Ruddlesden-Popper SnBa₂O₄ by SCAN => electron effective mass m* 0.39 m0
tetragonal In₄B₂Sb₃As₃ in P4̄m2, tetragonal by r2SCAN => mean density of states in a window of roughly ±0.4 eV centred on EF 0.135 states/eV per atom, GH 27.12 GPa, Young's modulus (Voigt–Reuss–Hill average) 70.89 GPa, elastic modulus C11 92.55 GPa, elastic modulus C12 42.75 GPa, elastic modulus C13 45.49 GPa
LiCaCl3 in Cmc21 by rev-vdW-DF2 (remark: doubtful) => hole effective mass mh* harmonically averaged over directions 2.458 m0
orthorhombic NiIr₄Ru in Amm2, orthorhombic by vdW-DF => mean density of states in a window of roughly ±0.2 eV centred on EF 1.310 states/eV per atom
hexagonal FeMnGe, +2% [11̄00] uniaxial strain by PBEsol => volume 12 Å3/atom
Ti3RuZn2 in P4/mmm, +3% uniaxial strain along [001] by r2SCAN => lattice parameter a 3.073 Å, c-axis lattice parameter 9.609 Å, volumetric mass density 6.873 g/cm^3, mean nearest-neighbor separation 2.686 Å, shortest bond length from Ru to its first coordination sphere 2.652 Å, longest Ru–neighbour distance in the first coordination sphere 2.652 Å
tetragonal AlW₄Mo₅ in P4/mmm, tetragonal by PBEsol (remark: without LO-TO splitting) => maximum zone-center phonon frequency (no LO-TO splitting) 312 cm⁻¹
orthorhombic Pb₄Mn in Fmmm, orthorhombic, (001) biaxial strain, ε = -2% by r2SCAN (remark: not the ground state) => highest spin magnetic moment among all atomic sites 3.923 Bohr magnetons, elastic strain energy 7.508 meV/atom, avg. in-plane stress (+ = tension) -1.745 GPa